Calculated properties

amorphous InGaZnO4 (cooled at 3 K/ps), O atom (of those within 4 Å) whose 1s level changes most at an O vacancy (charge +2)
functional: r²SCAN with half a core hole
remark: such values missed their lab check; a learned potential made the glass; some sites aren't minima in HSE06; some sites include a lasting rearrangement of the glass
max E_centroid across 16 sites for O K-edge XAS (528–548 eV, 1 eV broadening, calibrated on the measured ZnO peak): 539.42 eV
1-standard-deviation spread in the center of gravity of the O K-edge absorption spectrum over 16 sites: 0.37 eV
E_onset(defect) − E_onset(defect-free) for the O K edge of the same atom, averaged over 16 sites: -0.05 eV
defect-induced shift of the O K-edge XAS onset for the same atom (lowest of 16 sites): -1.15 eV
shift of the O K-edge absorption threshold with respect to the same atom in the absence of the defect, maximum across 16 sites: 1.28 eV
SD (1σ) of the shift in O K-edge XANES onset energy over 16 sites: 0.57 eV